pristine Ru(0001), reaction [C5H6O2]H* + RuCp2 → [C5H6O2]Ru(C5H5)* + CpH (RuCp2 = bis(cyclopentadienyl)ruthenium) at a full inhibitor layer of acetylacetone (enol) (bound by Hacac → C5H7O2* + ½ H2; 2.5 per nm²), less one molecule per cell,, simulation cell cross-section 1.57 nm²
functional: r²SCAN+rVV10
remark: not checked against measurements
reaction energy between isolated reactants and isolated products: -0.05 eV

BC* dissociation into B* and C* on Mo(321)
functional: optB88-vdW//rev-vdW-DF2
remark: not checked against measurements
energy of reaction with all species adsorbed separately: 0.55 eV